First-principles data

At the scalar-relativistic PBE0 level, the isolated neutral F–I diatomic system (lowest state found, E(AB) − E(A) − E(B)) (remark: not checked against measurements) shows an interatomic potential energy U(r) at r = 0.2 Å of 8659.1 eV, an interatomic potential energy U(r) at r = 0.25 Å of 5332.7 eV, an interatomic potential energy U(r) at r = 0.3 Å of 3522.6 eV, an interatomic potential energy U(r) at r = 0.35 Å of 2454.6 eV, an interatomic potential energy U(r) at r = 0.4 Å of 1758.1 eV and an interatomic potential energy U(r) at r = 0.45 Å of 1272.8 eV.

At the scalar-relativistic LDA level, an isolated pair of neutral Na and Ge atoms (lowest electronic state found, relative to the separate atoms) (remark: not checked against measurements) shows an interatomic potential energy U(r) at r = 0.45 Å of 953.0 eV, an interatomic potential energy U(r) at r = 0.5 Å of 701.8 eV, an interatomic potential energy U(r) at r = 0.6 Å of 409.7 eV, an interatomic potential energy U(r) at r = 0.7 Å of 248.1 eV, an interatomic potential energy U(r) at r = 0.8 Å of 147.7 eV and an interatomic potential energy U(r) at r = 0.9 Å of 88.82 eV.

According to scalar-relativistic LDA, the isolated neutral Ge–Sb diatomic system (lowest state found, E(AB) − E(A) − E(B)) (remark: not checked against measurements) has an interatomic potential energy U(r) at r = 0.3 Å of 9813.6 eV, an interatomic potential energy U(r) at r = 0.35 Å of 6613.0 eV, an interatomic potential energy U(r) at r = 0.4 Å of 4670.8 eV, an interatomic potential energy U(r) at r = 0.45 Å of 3297.4 eV, an interatomic potential energy U(r) at r = 0.5 Å of 2357.2 eV and an interatomic potential energy U(r) at r = 0.6 Å of 1306.3 eV.

According to scalar-relativistic CCSD(T), an isolated pair of neutral Pd and Re atoms (lowest electronic state found, relative to the separate atoms) (remark: not checked against measurements; lacks spin-orbit coupling, which matters here) has an interatomic potential energy U(r) at r = 1.1 Å of 150.7 eV, an interatomic potential energy U(r) at r = 1.2 Å of 92.82 eV, an interatomic potential energy U(r) at r = 1.3 Å of 57.17 eV, an interatomic potential energy U(r) at r = 1.4 Å of 35.15 eV, an interatomic potential energy U(r) at r = 1.5 Å of 21.62 eV and an interatomic potential energy U(r) at r = 1.6 Å of 13.36 eV.

According to scalar-relativistic PBE0, the isolated neutral C–Zn diatomic system (lowest state found, E(AB) − E(A) − E(B)) (remark: not checked against measurements) has an interatomic potential energy U(r) at r = 0.4 Å of 734.3 eV, an interatomic potential energy U(r) at r = 0.45 Å of 528.1 eV, an interatomic potential energy U(r) at r = 0.5 Å of 377.1 eV, an interatomic potential energy U(r) at r = 0.6 Å of 200.5 eV, an interatomic potential energy U(r) at r = 0.7 Å of 114.2 eV and an interatomic potential energy U(r) at r = 0.8 Å of 68.93 eV.

At the scalar-relativistic MP2 level, the isolated neutral Br–Pt diatomic system (lowest state found, E(AB) − E(A) − E(B)) (remark: not checked against measurements; lacks spin-orbit coupling, which matters here) shows an interatomic potential energy U(r) at r = 1.1 Å of 135.7 eV, an interatomic potential energy U(r) at r = 1.2 Å of 83.60 eV, an interatomic potential energy U(r) at r = 1.3 Å of 51.15 eV, an interatomic potential energy U(r) at r = 1.4 Å of 30.63 eV, an interatomic potential energy U(r) at r = 1.5 Å of 17.54 eV and an interatomic potential energy U(r) at r = 1.6 Å of 9.191 eV.

At the scalar-relativistic r2SCAN level, an isolated pair of neutral F and Os atoms (lowest electronic state found, relative to the separate atoms) (remark: not checked against measurements; lacks spin-orbit coupling, which matters here) shows an interatomic potential energy U(r) at r = 1.4 Å of 1.895 eV, an interatomic potential energy U(r) at r = 1.5 Å of -1.613 eV and an interatomic potential energy U(r) at r = 1.6 Å of -3.456 eV.

At the scalar-relativistic Hartree-Fock level, the isolated neutral Ni–Lu diatomic system (lowest state found, E(AB) − E(A) − E(B)) (remark: not checked against measurements) shows an interatomic potential energy U(r) at r = 0.3 Å of 10817.7 eV, an interatomic potential energy U(r) at r = 0.35 Å of 7141.6 eV, an interatomic potential energy U(r) at r = 0.4 Å of 4799.3 eV, an interatomic potential energy U(r) at r = 0.45 Å of 3324.4 eV, an interatomic potential energy U(r) at r = 0.5 Å of 2370.8 eV and an interatomic potential energy U(r) at r = 0.6 Å of 1269.6 eV.

According to scalar-relativistic PBE0, the isolated neutral Kr–Tc diatomic system (lowest state found, E(AB) − E(A) − E(B)) (remark: not checked against measurements) has an interatomic potential energy U(r) at r = 1.3 Å of 53.86 eV, an interatomic potential energy U(r) at r = 1.4 Å of 35.75 eV, an interatomic potential energy U(r) at r = 1.5 Å of 23.89 eV, an interatomic potential energy U(r) at r = 1.6 Å of 16.02 eV, an interatomic potential energy U(r) at r = 1.8 Å of 7.334 eV and an interatomic potential energy U(r) at r = 2 Å of 3.470 eV.

At the scalar-relativistic MP2 level, an isolated pair of neutral H and Xe atoms (lowest electronic state found, relative to the separate atoms) (remark: not checked against measurements) shows an interatomic potential energy U(r) at r = 0.6 Å of 85.61 eV, an interatomic potential energy U(r) at r = 0.7 Å of 54.47 eV, an interatomic potential energy U(r) at r = 0.8 Å of 35.09 eV, an interatomic potential energy U(r) at r = 0.9 Å of 22.87 eV, an interatomic potential energy U(r) at r = 1 Å of 15.22 eV and an interatomic potential energy U(r) at r = 1.1 Å of 10.47 eV.

According to scalar-relativistic ωB97M-V, the isolated neutral Li–F diatomic system (lowest state found, E(AB) − E(A) − E(B)) (remark: not checked against measurements) has an interatomic potential energy U(r) at r = 1.2 Å of -3.837 eV.

According to scalar-relativistic LDA, the isolated neutral In–W diatomic system (lowest state found, E(AB) − E(A) − E(B)) (remark: not checked against measurements) has an interatomic potential energy U(r) at r = 0.4 Å of 8026.6 eV, an interatomic potential energy U(r) at r = 0.45 Å of 5534.1 eV, an interatomic potential energy U(r) at r = 0.5 Å of 3925.8 eV, an interatomic potential energy U(r) at r = 0.6 Å of 2130.3 eV, an interatomic potential energy U(r) at r = 0.7 Å of 1217.7 eV and an interatomic potential energy U(r) at r = 0.8 Å of 712.3 eV.

According to scalar-relativistic ωB97M-V, the isolated neutral Na–Os diatomic system (lowest state found, E(AB) − E(A) − E(B)) (remark: not checked against measurements) has an interatomic potential energy U(r) at r = 0.6 Å of 667.5 eV, an interatomic potential energy U(r) at r = 0.7 Å of 386.7 eV and an interatomic potential energy U(r) at r = 0.8 Å of 238.0 eV.

At the scalar-relativistic LDA level, the isolated neutral Be–Lu diatomic system (lowest state found, E(AB) − E(A) − E(B)) (remark: not checked against measurements) shows an interatomic potential energy U(r) at r = 1 Å of 36.93 eV, an interatomic potential energy U(r) at r = 1.1 Å of 23.53 eV, an interatomic potential energy U(r) at r = 1.2 Å of 15.34 eV, an interatomic potential energy U(r) at r = 1.3 Å of 10.31 eV, an interatomic potential energy U(r) at r = 1.4 Å of 7.150 eV and an interatomic potential energy U(r) at r = 1.5 Å of 5.071 eV.

At the scalar-relativistic CCSD(T) level, the isolated neutral Ti–Re diatomic system (lowest state found, E(AB) − E(A) − E(B)) (remark: not checked against measurements) shows an interatomic potential energy U(r) at r = 0.4 Å of 4218.5 eV, an interatomic potential energy U(r) at r = 0.45 Å of 2945.6 eV, an interatomic potential energy U(r) at r = 0.5 Å of 2110.3 eV, an interatomic potential energy U(r) at r = 0.6 Å of 1153.3 eV, an interatomic potential energy U(r) at r = 0.7 Å of 652.5 eV and an interatomic potential energy U(r) at r = 0.8 Å of 371.1 eV.

At the scalar-relativistic Hartree-Fock level, the isolated neutral Cr–Ag diatomic system (lowest state found, E(AB) − E(A) − E(B)) (remark: not checked against measurements) shows an interatomic potential energy U(r) at r = 0.25 Å of 11474.3 eV, an interatomic potential energy U(r) at r = 0.3 Å of 7403.2 eV, an interatomic potential energy U(r) at r = 0.35 Å of 4976.4 eV, an interatomic potential energy U(r) at r = 0.4 Å of 3472.8 eV, an interatomic potential energy U(r) at r = 0.45 Å of 2496.3 eV and an interatomic potential energy U(r) at r = 0.5 Å of 1845.4 eV.

At the scalar-relativistic MP2 level, the isolated neutral As–Hf diatomic system (lowest state found, E(AB) − E(A) − E(B)) (remark: not checked against measurements) shows an interatomic potential energy U(r) at r = 0.6 Å of 1489.2 eV, an interatomic potential energy U(r) at r = 0.7 Å of 815.3 eV, an interatomic potential energy U(r) at r = 0.8 Å of 474.6 eV and an interatomic potential energy U(r) at r = 0.9 Å of 290.0 eV.

According to scalar-relativistic PBE0, the isolated neutral Ge–Mo diatomic system (lowest state found, E(AB) − E(A) − E(B)) (remark: not checked against measurements) has an interatomic potential energy U(r) at r = 0.3 Å of 8503.9 eV, an interatomic potential energy U(r) at r = 0.35 Å of 5720.8 eV, an interatomic potential energy U(r) at r = 0.4 Å of 3956.1 eV, an interatomic potential energy U(r) at r = 0.45 Å of 2843.8 eV, an interatomic potential energy U(r) at r = 0.5 Å of 2097.1 eV and an interatomic potential energy U(r) at r = 0.6 Å of 1103.9 eV.

According to scalar-relativistic Hartree-Fock, the isolated neutral B–Al diatomic system (lowest state found, E(AB) − E(A) − E(B)) (remark: not checked against measurements) has an interatomic potential energy U(r) at r = 0.07 Å of 8522.7 eV, an interatomic potential energy U(r) at r = 0.1 Å of 5081.7 eV, an interatomic potential energy U(r) at r = 0.125 Å of 3571.5 eV, an interatomic potential energy U(r) at r = 0.15 Å of 2633.0 eV, an interatomic potential energy U(r) at r = 0.2 Å of 1594.4 eV and an interatomic potential energy U(r) at r = 0.25 Å of 1072.6 eV.

At the scalar-relativistic r2SCAN level, the isolated neutral Li–Sr diatomic system (lowest state found, E(AB) − E(A) − E(B)) (remark: not checked against measurements) shows an interatomic potential energy U(r) at r = 1.4 Å of 9.014 eV, an interatomic potential energy U(r) at r = 1.5 Å of 6.652 eV, an interatomic potential energy U(r) at r = 1.6 Å of 5.051 eV, an interatomic potential energy U(r) at r = 1.8 Å of 3.176 eV, an interatomic potential energy U(r) at r = 2 Å of 2.035 eV and an interatomic potential energy U(r) at r = 2.2 Å of 1.281 eV.

At the scalar-relativistic ωB97M-V level, the isolated neutral V–Co diatomic system (lowest state found, E(AB) − E(A) − E(B)) (remark: not checked against measurements) shows an interatomic potential energy U(r) at r = 0.5 Å of 1077.9 eV, an interatomic potential energy U(r) at r = 0.6 Å of 541.4 eV, an interatomic potential energy U(r) at r = 0.7 Å of 289.6 eV, an interatomic potential energy U(r) at r = 0.8 Å of 164.1 eV, an interatomic potential energy U(r) at r = 0.9 Å of 95.42 eV and an interatomic potential energy U(r) at r = 1 Å of 55.08 eV.

According to scalar-relativistic CCSD(T), the isolated neutral Cu–Sr diatomic system (lowest state found, E(AB) − E(A) − E(B)) (remark: not checked against measurements) has an interatomic potential energy U(r) at r = 0.35 Å of 4827.8 eV, an interatomic potential energy U(r) at r = 0.4 Å of 3370.2 eV, an interatomic potential energy U(r) at r = 0.45 Å of 2413.7 eV, an interatomic potential energy U(r) at r = 0.5 Å of 1758.7 eV, an interatomic potential energy U(r) at r = 0.6 Å of 998.1 eV and an interatomic potential energy U(r) at r = 0.7 Å of 552.7 eV.

According to scalar-relativistic ωB97M-V, the isolated neutral Ni–Se diatomic system (lowest state found, E(AB) − E(A) − E(B)) (remark: not checked against measurements) has an interatomic potential energy U(r) at r = 1.2 Å of 35.32 eV, an interatomic potential energy U(r) at r = 1.3 Å of 20.70 eV, an interatomic potential energy U(r) at r = 1.4 Å of 11.48 eV, an interatomic potential energy U(r) at r = 1.5 Å of 5.629 eV, an interatomic potential energy U(r) at r = 1.6 Å of 1.942 eV and an interatomic potential energy U(r) at r = 1.8 Å of -1.641 eV.

According to scalar-relativistic r2SCAN, the isolated neutral Sn–I diatomic system (lowest state found, E(AB) − E(A) − E(B)) (remark: not checked against measurements) has an interatomic potential energy U(r) at r = 0.8 Å of 760.5 eV, an interatomic potential energy U(r) at r = 0.9 Å of 485.0 eV, an interatomic potential energy U(r) at r = 1 Å of 308.6 eV, an interatomic potential energy U(r) at r = 1.1 Å of 198.8 eV, an interatomic potential energy U(r) at r = 1.2 Å of 130.6 eV and an interatomic potential energy U(r) at r = 1.3 Å of 87.31 eV.